Computed values

elementary step CHCHCHCCHCH* + * → CHCHCCHCCH* + H* on Rh(100) by optB88-vdW//rev-vdW-DF2 (remark: the same calculation in rev-vdW-DF2 missed its lab check) → forward activation barrier from the adsorbed reactant 0.70 eV